DFT-r2SCAN predicts that Cu$_6$SnSb (#225) (on the lattice of Rh6SnSb) has a mean distance to the closest neighbouring atom of 2.776 angstrom and a ⟨d$_{NN}$⟩ (Cu site, 12-fold coordination) of 2.776 angstrom.

DFT-r2SCAN predicts that LiAgTaNbO$_6$ (#146) has a calculated E$_{gap}$ of 2.63 eV.

rSCAN gives Zr$_4$SnGe (#74) (remark: doubtful: it includes the strain energy of another functional's geometry) an enthalpy of formation of -0.60 eV per atom.

r2SCANh predicts that ScAlN$_2$ (#166) has a calculated E$_{gap}$ of 1.84 eV.